First-principles data

formula  system  theory  remark  activation energy from the adsorbed state [eV]  ETS (relative to separated reactants) [eV]  backward barrier from the surface-bound products [eV]
α-cristobalite SiO2(101) surface with 4.9 single silanols/nm²  etch step (*NH)2(*O)SiF + HF(g) + H2O(g) → (*NH)2SiF2 + *OH + H2O(g) (HF breaking the Si-O back bond, with H2O as the proton's relay; NH in place of two of the site's O neighbours), 1.63 nm² cell  HSE06-D3(BJ)//r2SCAN+rVV10 with a ωB97M-V cluster correction  r2SCAN+rVV10 missed its lab check on barriers; a lower path may exist  1.94  0.76  1.47